Crystal	Space group	Case	Functional	Mo spin moment [μ_B]
potassium red bronze (KMo3O9)	-	on the r2SCAN+U structure	r2SCAN with its own U and V	0.22
MoBr3	No. 59	-	LDA	0.00
Mo3Sb7	Im-3m	-	HSE06+D3	0.00
Mo2S3	No. 11	-	r2SCAN+rVV10	0.10